Calculated properties

1. PaON (Pnma): DFT-HSE06 calculated band gap 3.2 eV
2. K2LaSb3O10 (I41/amd): DFT-r2SCAN density 5.59 g/cm³, energy above competing phases 35 meV/atom, cohesive energy 4.65 eV/atom
3. ZnBeGe2As4 (Pc): DFT-r2SCAN volume 21 Å³ per atom
4. La23RuO48 (Pm): PBE0 calculated band gap 3.7 eV